Compound  Symmetry  Case  Theory  Remark  Result
WAs$_{2}$ (1 0 0)  C2/m  slab thickness = 8.0 Å  DFT (PBE)  -  mean nearest-neighbor separation 2.581 Å; film thickness measured between the outermost atomic centers 6.414 Å; shortest nearest-neighbor distance 2.529 Å
α-B$_{2}$O$_{3}$  -  neutral B$_{\mathrm{i}}$ center, 45-atom host supercell  DFT (PBEsol)  -  maximum host-atom displacement 0.865 Å
HfGeO$_{4}$  P2$_{1}$/m  -  DFT-LDA  -  formation energy -2.83 eV/atom
CsTlClI  P4mm  -  DFT (PBE)  -  lattice parameter a 4.973 Å; cell length c 7.797 Å
β-CoAl (1 1 0)  -  slab thickness = 8.0 Å  revPBE  doubtful: it includes the strain energy of another functional's geometry  specific surface energy 2.00 J m-2
cubic perovskite CsCaF$_{3}$  -  Bi$_{\mathrm{Ca}}$ center, substituted fraction x = 1/7  DFT (PBEsol)  -  net spin magnetization integrated over the cell 1 Bohr magnetons; largest local magnetic moment (spin contribution) 0.377 Bohr magnetons
Rb2SnI6  Fm-3m  -  DFT (PBE)  -  formation energy -1.13 eV/atom
CuPt-ordered InGaAs2  R3m  neutral In vacancy, 28-atom cell  PBE+D3(BJ)  doubtful: the moment doesn't fit the electron count, so bands are partly filled on this k-mesh  net spin magnetization integrated over the cell 0.780 Bohr magnetons; largest local magnetic moment (spin contribution) 0.434 Bohr magnetons
CdPbSeTe (11$\bar{2}$0)  P3m1  slab thickness = 11.6 Å  LAK  -  theoretical direct band gap 1.782 eV
TaNbO$_{5}$  P2/m  -  HSE06 hybrid DFT  -  theoretical largest energy gap near the Fermi level 4.138 eV; theoretical energy separation between the highest filled and lowest empty states 4.138 eV
wolframite-type ScTaO$_{4}$ (0 0 1)  -  slab thickness = 7.6 Å  HSE03  -  theoretical bandgap energy 4.24 eV
AgInCr$_{4}$Se$_{8}$  F$\bar{4}$3m  neutral Va$_{\mathrm{Se}}$ center (next to 3 Cr and 1 In), 28-atom host supercell  DFT (PBEsol)  -  mean outward NN displacement Δr around the defect -0.152 Å; maximum host-atom displacement 0.809 Å